vacuum-separated ZrO₂ (010) slab containing 2 cation planes and constructed from the non-centrosymmetric orthorhombic structure (space group Pca2_1), polar axis c, with 2 × (O replaced by 2 F) on each face per 27 Å² cell by r²SCAN on r²SCAN+rVV10 geometries (remark: not checked against measurements; it may have no barrier to the lower form; only metastable) -> surface energy per unit area (mean of both faces, relative to the crystal and free HF and H2O at 0 K) -1.04 J m⁻², energy above the monoclinic bulk (space group P21/c), with HF and H₂O referenced to the free molecules at 0 K -821.6 meV per cation
Ni in Fm3̄m, (111)-oriented surface, unreconstructed by RPBE on rescaled PBEsol geometries (remark: not checked against measurements) -> surface energy per unit area 1.68 J m⁻²; vs observed: Ni (Fm-3m): mean surface energy 1.81 J/m² (solid-vapor, at the melting point)
free-standing HfO₂ slab (parent phase: non-polar orthorhombic Pbcn, orientation: (011), cation layers: 8), indexed on a 4.9 × 5.7 × 5.2 Å cell, with 3 H2O taken up on each face per 38 Å² cell by LDA on r²SCAN+rVV10 geometries (remark: the same calculation in r2SCAN+rVV10 missed its lab check) -> surface energy per unit area (mean of both faces, relative to the crystal and free H2O at 0 K) -0.49 J m⁻², [E(slab + n H₂O) − E(bare slab) − n E(H₂O)]/n -1.872 eV
substrate-free cubic CeO₂ film (Fm-3m fluorite phase, (110) orientation, 8 cation layers), at +2% biaxial strain, bare by r²SCAN on r²SCAN+rVV10 geometries (remark: not checked against measurements) -> surface energy per unit area (mean of both faces, relative to the equally strained crystal) 1.22 J m⁻², energy relative to the bulk cubic (fluorite, Fm-3m) phase without strain 433.7 meV per cation, energy of the equally strained crystal that it was cut from relative to the bulk cubic (fluorite, Fm-3m) phase without strain 21.3 meV per cation, absolute electrostatic potential energy difference between the vacuum regions on either side of the slab 0.00 eV